Task: estimate the r2SCAN-L result for Hf2SnS4TeSe in Cm (remark: doubtful: it includes the strain energy of another functional's geometry).
Answer: energy of mixing from Hf2SnS4Se2 and Hf2SnS4Te2 in the Cm structure -5.617 meV/atom